Computed values

crystal & space group & functional & result \\
\hline
Ba$_6$SbSe$_2$I$_3$ & C2/m, monoclinic & r2SCAN+rVV10 & orbital-resolved DOS at E$_F$ for Ba 5d (eV⁻¹ per Ba atom) 0.67; orbital-resolved DOS at E$_F$ for Sb 5s (eV⁻¹ per Sb atom) 0.001; orbital-resolved DOS at E$_F$ for Sb 5p (eV⁻¹ per Sb atom) 0.055; orbital-resolved DOS at E$_F$ for Se 4p (eV⁻¹ per Se atom) 0.027; orbital-resolved DOS at E$_F$ for I 5p (eV⁻¹ per I atom) 0.031 \\
Rh$_4$CuAl$_3$ & Pmmm, orthorhombic & DFT (r2SCAN) & orbital-resolved DOS at E$_F$ for Rh 4d (eV⁻¹ per Rh atom) 0.59; orbital-resolved DOS at E$_F$ for Cu 3d (eV⁻¹ per Cu atom) 0.53; orbital-resolved DOS at E$_F$ for Al 3p (eV⁻¹ per Al atom) 0.10 \\
TiIrAl & P6$_3$/mmc, hexagonal & DFT (r2SCAN) & orbital-resolved DOS at E$_F$ for Ti 3d (eV⁻¹ per Ti atom) 0.69; orbital-resolved DOS at E$_F$ for Ir 5d (eV⁻¹ per Ir atom) 0.35; orbital-resolved DOS at E$_F$ for Al 3p (eV⁻¹ per Al atom) 0.20 \\
Ti$_9$ZnBi$_2$ & P4/mmm, tetragonal & DFT (r2SCAN) & orbital-resolved DOS at E$_F$ for Ti 3d (eV⁻¹ per Ti atom) 0.97; orbital-resolved DOS at E$_F$ for Zn 3d (eV⁻¹ per Zn atom) 0.020; orbital-resolved DOS at E$_F$ for Bi 6s (eV⁻¹ per Bi atom) 0.010; orbital-resolved DOS at E$_F$ for Bi 6p (eV⁻¹ per Bi atom) 0.12 \\